Computed values

| compound | symmetry | system | method | remark | result |
|---|---|---|---|---|---|
| amorphous In-Ga-Zn oxide (In:Ga:Zn = 2:1:3) | - | O atom (bonded to 1 Ga and 3 Zn; 3.08 Å from the defect) at interstitial H (charge +1; as a hydroxyl; nearest metals Zn at 2.3 Å, Zn at 2.5 Å, Zn at 2.5 Å, Zn at 2.6 Å and Ga at 2.8 Å) | r2SCAN | such values missed their lab check; a learned potential made the glass | NQCC C_Q for ¹⁷O 2.69 MHz; electric field gradient asymmetry parameter 0.46 |
| W diffusion along the Si-terminated 3C-SiC(111)/Ir(111) coincidence interface | - | 4:3 coincidence cell, rotation angle 30°, SiC strained by 1.9% and 1.9% | RPBE | the same calculation in r2SCAN missed its lab check; an idealized interface | migration energy of the substitutional tungsten–iridium vacancy complex along [1̄01] 2.93 eV; migration energy of the substitutional tungsten–iridium vacancy complex along [12̄1] 2.93 eV |
| [WOCl(OH)₂(H₂O)₂](aq) + e⁻ ⇌ [WCl(OH)₄(H₂O)]⁻(aq) | - | - | PBE0-D3(BJ)/SMD//B3LYP-D4 with 12 explicit outer waters | the method's mean absolute error on like measurements is 0.19 V | standard potential E° vs. SHE -0.91 V |
| the aqueous equilibrium [Au(C2HO4)(H2O)3]²⁺ ⇌ [Au(C2O4)(H2O)2]⁺ + H2O + H⁺ | - | ligand, in any protonation state: oxalate | LC-ωPBE-D3(BJ)/SMD//B3LYP-D4 with no outer waters and a literature proton hydration energy | the same calculation in ωB97M-V/SMD missed its lab check; the method's mean absolute error on like measurements is 4.1 log units | acid dissociation exponent at 25 °C -18.8 |
| amorphous In-Ga-Zn-O (In:Ga:Zn = 1:1:2) | - | Zn atom (neighbours O at 1.85, 1.97 and 2.10 Å; H at 1.67 Å; nearest metal In at 3.03 Å; 1.67 Å from the defect) at an O vacancy holding one H (charge +1; as H on metal; the missing O was bonded to 2 In and 2 Zn; nearest metals Zn at 1.7 Å, In at 2.2 Å, In at 2.5 Å, Zn at 2.7 Å and Ga at 3.2 Å) | r2SCAN | not checked against measurements; a learned potential made the glass; without the cell's charged background, about 0.2 eV higher per unit of positive charge; with the core hole its sign may differ | initial-state chemical shift of the Zn 1s binding energy from its mean in the defect-free film 0.96 eV; change in the atom's initial-state Zn 1s binding energy on introducing the defect 0.83 eV |
| SiO₂(101) (α-cristobalite, 4.9 single silanols/nm²) | - | band of the O-H stretch of weakly hydrogen-bonded OH bonded to Si (the highest in wavenumber of 3 such; one mode per cell) at the reacting site after the step Hf-O-H* + HfCl4 → Hf-O-HfCl3* + HCl (earlier: HfCl4 binds at O-H and loses Cl as HCl, then H2O replaces the grafted group's Cl with OH, releasing HCl (three times)), 1.6 nm² supercell | r2SCAN+rVV10 | the product may have lower forms | bond length averaged over the stretching bonds 0.966 Å; bond-projected interatomic force constant in Cartesian coordinates 48.2 eV/Å²; HB length (H...O) 2.58 Å |
| rutile SnO2 | P42/mnm | F on O's site next to Ga on Sn's site, charge +1, spin 1/2, about Cs symmetry, nucleus: O with 1 Ga at 2.18 Å and 2 Sn at 2.20 to 2.21 Å, with the most spin | r2SCAN on HSE06 geometries | in a test radical the isotropic part was over 25% off the all-electron value | isotropic part of the ¹⁷O hyperfine tensor -88.9 MHz; anisotropic part b of the ¹⁷O hyperfine interaction (A∥ = a_iso + 2b) -110 MHz |
| adlayer of MeCp on Si-terminated HfSi(210) (axes b < c < a) | - | 2.14 nm² surface supercell | RPBE//rev-vdW-DF2 | not checked against measurements | E_f per adsorbate at 3.3 nm⁻² (average, referenced to CH₄(g) and H₂(g)) 7.37 eV |
| vacant O site near the boundary between non-crystalline SiO₂ and non-crystalline InGaZnO₄ | - | 6.4 Å deep in a-InGaZnO₄, measured from interface 1 | TASK | one site in one model; the glass itself may hold the carrier; the defect moves or rebonds away from this site; a lower structure may be missing; the same calculation in HSE06 missed its lab check | thermodynamic transition level ε(+2/0) relative to the valence band maximum of amorphous InGaZnO₄ 2.46 eV |
| hydroxylated bixbyite Y2O3(111), with 3.1 bridging OH per nm², after adsorbing 4.1 HCl per nm² | - | 1.94 nm² cell | r2SCAN+rVV10 | a rebuilt layer, which a real surface needn't reach | mean Bader charge of added H bonded to 1 O 0.59 e; average H-O distance for added H with 1 bonded O neighbors 0.970 Å |
| adsorbate-free Mo(110) | - | band of the bend of CH bonded to two C and Mo (the 3rd highest in wavenumber of 3 such; 2 modes per cell) at the reacting site after the step C5H5* → C5H4* + H* (earlier: Cp is adsorbed alone), 1.1 nm² supercell | PBEsol | such values missed their lab check in r2SCAN+rVV10; the product may have lower forms | mean harmonic wavenumber weighted by IR intensity 766 cm⁻¹ |
| CH₃OH(ads) → CH₃O(ads) + H(ads) on Rh(211) with 1.7 nm⁻² of preadsorbed hexafluoroacetylacetonate | - | 1.78 nm² cell, hfac: hexafluoroacetylacetonate | r2SCAN+rVV10//rev-vdW-DF2 | not checked against measurements; the layer has a lower arrangement that the search missed; the search may have missed a lower arrangement of the layer; the slab's lower magnetic state isn't used | reaction energy at infinite separation of the adsorbed species -0.15 eV |
| dissociation of adsorbed Ni(CO)₂ into adsorbed Ni(CO) and CO on the Al-terminated NiAl(100) surface | - | - | harmonic transition-state theory on rev-vdW-DF2 | this method missed its lab check on barriers | 200 °C forward rate constant, log10(k/s⁻¹) 5.2; 300 °C forward rate constant, log10(k/s⁻¹) 6.6; 400 °C forward rate constant, log10(k/s⁻¹) 7.5; log10 of the site-normalized backward rate constant in s⁻¹ at unit coverages, 300 °C 5.1 |
| a Si vacancy near the interface of SiO2 on Si(111) | - | 7.8 Å into the Si from interface 2, at a site bonded to 4 Si | TASK | one site in one model; a nearby site is lower; a lower state of another sort isn't counted; the same calculation in HSE06 missed its lab check | ε(0/-1) − E_VBM, Si 0.67 eV; ε(-1/-2) − E_VBM, Si 0.80 eV |
| atomic I adsorbed on Ni-terminated δ-Ni2Si(100) (axes b < a < c) precovered with 15.3 Si per nm² | - | 1.05 nm² cell | rev-vdW-DF2 | this method missed its lab check on clean surfaces | E_ads (negative if bound) -2.55 eV; shift in adsorption energy vs. the clean surface (positive if weaker) 0.56 eV |
| alpha-quartz GeO₂ | - | yttrium-fluorine pair (Y_Ge–F_O), charge -1, spin 1/2, about C1 symmetry, nucleus: O with 2 Ge at 1.74 to 1.77 Å, 3.41 Å from the atom with the most spin | HSE06 | this charge is never the stable one | atomic p spin population ρ_p (PAW sphere) 0.003 electrons |
| amorphous In-Ga-O with In:Ga = 1:5 | - | Ga atom (bonded to 4 O; 3.12 Å from the defect) at an O vacancy with one H 4.1 Å away (charge +1; as H on metal; the missing O was bonded to 3 Ga; the metals nearest to the vacant site are Ga at 2.2 Å, Ga at 2.6 Å, Ga at 2.9 Å, Ga at 3.1 Å and Ga at 3.1 Å) | r2SCAN | such values missed their lab check; a learned potential made the glass | gallium-71 quadrupolar coupling C_Q -16.8 MHz; electric field gradient asymmetry parameter 0.23 |
| nitrogen-vacancy–hydrogen complex near the interface of SiO₂-capped polar GaN | - | at a depth of 5.9 Å in GaN, measured from interface 2 between its N face (0001̄) and SiO₂ | HISS | one site in one model; a metastable level in HSE06; the same calculation in HSE06 missed its lab check | +1/0 trap level above the GaN valence band edge 2.38 eV |
| ruthenocene on clean Cu(110) | - | molecularly adsorbed at 0.93 per nm² | rev-vdW-DF2 | partly dissociated, with a bond stretched by over 18% | shortest Ru-Cu bond length between adsorbate and surface 2.60 Å |
| gas-phase ligand exchange Ti(CH3)2Cp2 + SiH2Cl2 → Ti(CH3)Cp2Cl + SiH2ClCH3 | - | - | transition-state theory with Eckart tunneling on ωB97M-V//ωB97X-D3(BJ) | not checked against measurements; part of the path wasn't followed, so the barrier may be higher | log10 of the bimolecular rate constant in cm³/(molecule·s) at 100 °C (high-pressure limit) -23.1; log10 of the bimolecular rate constant in cm³/(molecule·s) at 200 °C (high-pressure limit) -21.5; log10 of the bimolecular rate constant in cm³/(molecule·s) at 300 °C (high-pressure limit) -20.5; log10 of the bimolecular rate constant in cm³/(molecule·s) at 400 °C (high-pressure limit) -19.7 |
| elementary step AlClI₃* → AlI₃* + Cl* on the Al/Cu-terminated η2-CuAl(001) surface, with cell axes ordered b < c < a | - | - | optB88-vdW//rev-vdW-DF2 | the same calculation in rev-vdW-DF2 missed its lab check | transition-state energy relative to the adsorbed reactant 0.01 eV |
| TiB₂ | P6/mmm, hexagonal | chlorine interstitial (Clᵢ), Cl absorbed from Cl₂ gas into its preferred site, coordinated to 1 B and 3 Ti | r2SCAN | not checked against measurements | solution energy without ZPE correction 12.04 eV; dissolution energy including zero-point vibrational energy 12.12 eV |
| GaN(101̄0) terminated by one F per top Ga and one H per top N, with 1.0 N/nm² substituted by 3 F apiece | - | removal of one surface atom as GaF3(g), surface unit cell of 0.99 nm² | RPBE//r2SCAN+rVV10 | not checked against measurements; a rebuilt layer, which a real surface needn't reach; an upper bound | E_rem, lowest value among the sites found, any ligands sourced from the surface 0.39 eV |
| a single Pd adatom on Si(111), with one F on each top Si atom | - | - | rev-vdW-DF2 | the same calculation in r2SCAN+rVV10 missed its lab check on barriers; the adatom is metastable, as it's lower once it enters or rearranges the surface; it lies within the top layers, so is no ordinary adatom; the saddle lies beneath the surface; an idealized termination | hopping diffusion barrier E_hop along the lowest-barrier direction 0.192 eV |